Computed values

Formula, System, Theory, Remark, Activation barrier (from the adsorbed state) [eV]
clean Ru(0001), "reaction C7H18NSi* + H2 → SiMe3(NEt2) + H* at a full inhibitor layer of (diethylamino)trimethylsilane (bound by SiMe3(NEt2) → SiC7H18N* + ½ H2; 1.9 per nm²), cell footprint 1.57 nm²", rev-vdW-DF2//r2SCAN+rVV10, r2SCAN+rVV10 missed its lab check on layers' densities and losses; includes a rearrangement of the surface; the adsorbed molecule has a nearly broken bond; the saddle covers only part of the step, 0.06